Task: estimate the RPBE on r2SCAN geometries result for Ru_Ir in a-Ir45Ta55 (sample mean, one value per site) (remark: not checked against measurements; a learned potential made the glass; only 2 sites gave a value; sites were chosen for an easy hop of the host's atom).
Answer: vacancy binding energy, E_b, with a neighbouring Ir vacancy (positive if attractive) -0.07 eV and migration barrier into a neighboring Ir vacancy 0.86 eV